{"formula": "H-passivated Si(110) surface with one H per top-layer Si", "case": "ordered monolayer of the alkene C6H12 (Si-H* + R-CH=CH2 → Si-CH2CH2R*, R = butyl), areal density 3.19 nm⁻², 2-molecule supercell", "xc": "rev-vdW-DF2", "remark": "this kind of calculation missed its lab check; such tilts were far too large", "mean tilt angle θ of the tails relative to the surface normal [°]": 61}
{"formula": "bare MgO(100)", "case": "ordered monolayer of the thiol C18H38S (R-SH → RS* + H*, R = octadecyl, H* on a surface anion), 3.25 molecules per nm², 2 per cell", "xc": "rev-vdW-DF2", "remark": "this kind of calculation missed its lab check; such tilts were far too large; protons moved, so the layer isn't quite the equation's product", "mean tilt angle θ of the tails relative to the surface normal [°]": 56.5}
{"formula": "bare GeO2(110) in the rutile structure", "case": "ordered monolayer of the phosphonic acid C18H39O3P (R-PO(OH)2 → RPO3H* + H*, R = octadecyl, H* on a surface anion), areal density 3.74 nm⁻², 2-molecule supercell", "xc": "rev-vdW-DF2", "remark": "this kind of calculation missed its lab check; sensitive to the slab's thickness; such tilts were far too large; protons moved, so the layer isn't quite the equation's product", "mean tilt angle θ of the tails relative to the surface normal [°]": 50}
{"formula": "bare θ-TaN(0001), Ta termination", "case": "ordered monolayer of the carboxylic acid C5H10O2 (R-COOH → RCOO* + ½ H2, R = butyl), areal density 5.38 nm⁻², 2-molecule supercell", "xc": "rev-vdW-DF2", "remark": "this kind of calculation missed its lab check; such tilts were far too large; a carboxylate has bent over, and binds through its carbon too", "mean tilt angle θ of the tails relative to the surface normal [°]": 30.5}
{"formula": "bare Pd(111)", "case": "ordered monolayer of the phosphonic acid C4H11O3P (R-PO(OH)2 → RPO3H* + ½ H2, R = butyl), 4.36 molecules per nm², 2 per cell", "xc": "rev-vdW-DF2", "remark": "this kind of calculation missed its lab check; r2SCAN+rVV10's magnetism here may be an artefact; such tilts were far too large", "mean tilt angle θ of the tails relative to the surface normal [°]": 41.5}
{"formula": "(111) face of bare aluminum", "case": "ordered monolayer of C6H6O (R-OH → RO* + ½ H2, R = phenyl), areal density 4.15 nm⁻², 2-molecule supercell", "xc": "rev-vdW-DF2", "remark": "this kind of calculation missed its lab check; such tilts were far too large", "mean tilt angle θ of the tails relative to the surface normal [°]": 17}
{"formula": "(111) face of bare rhodium", "case": "ordered monolayer of the phosphonic acid C6H2F5O3P (R-PO(OH)2 → RPO3H* + ½ H2, R = pentafluorophenyl), areal density 3.22 nm⁻², 2-molecule supercell", "xc": "rev-vdW-DF2", "remark": "this kind of calculation missed its lab check; such tilts were far too large", "mean tilt angle θ of the tails relative to the surface normal [°]": 4}
{"formula": "bare TiO2(110) in the rutile structure", "case": "ordered monolayer of the thiol C12H23F3S (R-SH → RS* + H*, R = 12,12,12-trifluorododecyl, H* on a surface anion), areal density 3.49 nm⁻², 2-molecule supercell", "xc": "rev-vdW-DF2", "remark": "this kind of calculation missed its lab check; sensitive to the slab's thickness; such tilts were far too large", "mean tilt angle θ of the tails relative to the surface normal [°]": 53.5}